Computed values

formation of a rearranged SiH3CH⁺ ion via e⁻ + CH2SiH3 → SiH3CH⁺ + H + 2e⁻ in the gas phase, parent molecule: silylmethyl radical; B2GP-PLYP-D3(BJ)//ωB97X-D3(BJ) (remark: not checked against measurements); reaction threshold energy from thermochemistry at 0 K: 10.95 eV
MoO2F2* on Mo(321); RPBE//rev-vdW-DF2 (remark: the same calculation in rev-vdW-DF2 missed its lab check on binding energies; some starts fell apart, so it may be short-lived); adsorption free energy in the harmonic approximation at 200 °C and 10 Pa: -1.95 eV; adsorption free energy in the harmonic approximation at 300 °C and 10 Pa: -1.66 eV; adsorption free energy in the harmonic approximation at 400 °C and 10 Pa: -1.37 eV
bare TiN(100), pentanenitrile adsorbed, 1.16 nm² cell; rev-vdW-DF2//r2SCAN+rVV10 (remark: not checked against measurements); adsorption energy for molecular (undissociated) adsorption, negative if favourable: -0.92 eV
Y in place of Hf at the 180° domain wall on (100) in polar orthorhombic (Pca21) HfO2, with the tetragonal pattern kept and the polar layers in register, charge -1, defect at (0.5, 0, 0.5) of the non-polar parent's cell, one defect per 51 Å² of wall, wall moving with oxygen staying in its cation tetrahedron; LDA on r2SCAN+rVV10 geometries (remark: not checked against measurements; depends on the cell's width); domain-wall motion barrier without the defect, for the same wall area: 0.316 eV
gas-phase Si(NCO)⁺ production via e⁻ + Si(NCO)2 → Si(NCO)⁺ + NCO + 2e⁻; r2SCAN-D4//ωB97X-D3(BJ) (remark: not checked against measurements); reaction threshold energy from thermochemistry at 0 K: 11.71 eV
gas-phase reaction GeCl → Ge + Cl; a collision-limit estimate on ωB97M-V//PBE0-D3(BJ) (remark: not checked against measurements); upper limit of log10 k∞ (k∞ in s⁻¹) at 200 °C: -28.6; upper limit of log10 k∞ (k∞ in s⁻¹) at 300 °C: -21.0; upper limit of log10 k∞ (k∞ in s⁻¹) at 400 °C: -15.7
AlN(0001), with NH2 on three in four of the top Al atoms and NH3 on the rest, reaction N-H* + HfCp2Cl2 → N-Hf(C5H5)2Cl* + HCl (HfCp2Cl2 = dichlorobis(cyclopentadienyl)hafnium), 1.00 nm² cell, gas at 10 Pa; transition-state theory on ωB97M-V//r2SCAN+rVV10 (remark: r2SCAN+rVV10 missed its lab check on sticking probabilities; a higher saddle may lie on the way; an upper limit; crowded by its periodic images; the polar slab has an unscreened field); log10 of net reaction events per site per second at 150 °C, disregarding competing reactions: -14.9; log10 of net reaction events per site per second at 250 °C, disregarding competing reactions: -12.3; log10 of net reaction events per site per second at 350 °C, disregarding competing reactions: -10.5; log10 of net reaction events per site per second at 450 °C, disregarding competing reactions: -9.2
SiF2I adsorbed on Si-terminated CoSi2(111); rev-vdW-DF2 (remark: this method missed its lab check); formation energy with HF(g), SiH4(g), HI(g) and H2(g) as reference species: -4.22 eV